Q: What does DFT-LDA give for InSnIBr2 (space group C2/m) (remark: doubtful: it includes the strain energy of another functional's geometry)?
A: The formation energy referenced to the C2/m phases of InSnI3 and InSnBr3 is 3.141 meV per atom.